At the r2SCAN+rVV10 level, RbCuZrTe3 in P21/m shows an absolute value of eQV_zz/h at the copper nucleus of 10.1 MHz, a highest-frequency Cu NQR line of 5.07 MHz, an EFG tensor eigenvalue Vzz for Zr of -3.45 ×10²¹ V/m², an EFG asymmetry parameter η at the Zr site of 0.02, an absolute value of eQV_zz/h at the zirconium nucleus of 14.7 MHz and a highest-frequency Zr NQR line of 4.40 MHz.